Simulation summary

Formula	Symmetry	Method	Remark	Sn2SiGeO8–Hf2SiGeO8 mixing energy (Immm endmembers as reference) [meV atom⁻¹]
Hf3SnSi2Ge2O16	No. 25	HSEsol	doubtful: it includes the strain energy of another functional's geometry	5.410